Calculated properties

Compound	Space group	System	Method	Remark	Result
CuAu-ordered GaSb₀.₅As₀.₅	P4̄m2, #115	Sb(Ga) defect	r2SCAN+rVV10 with HSE06 band edges	further charges may be stable	zero-phonon line (ZPL) for hole capture at q = 0 0.44 eV; E_rel (h⁺ capture at q = 0) 0.20 eV; mean energy of the phonons coupled to hole capture by a centre of charge 0 15 meV; Huang–Rhys factor (lower bound) for hole capture in the 0 charge state 12.9; classical activation barrier to radiationless hole capture at a centre of charge 0 0.08 eV; PL band maximum ħω_max for radiative capture of a VBM hole in charge state 0 0.25 eV
Sc4SeS5	C2/m	Co on Sc's site, site 4i at 0.18 0 0.12	r2SCAN with HSE06 band edges	-	zero-phonon line (ZPL) for electron capture at q = +1 0.71 eV; d_FC (electron capture, initial charge state +1) 0.66 eV; average vibrational quantum for electron capture by a centre of charge +1 27 meV; lower-bound Huang-Rhys factor for capture of an electron by the defect with charge +1 24.4; classical electron capture barrier ΔE_b (initial charge +1) 0.00 eV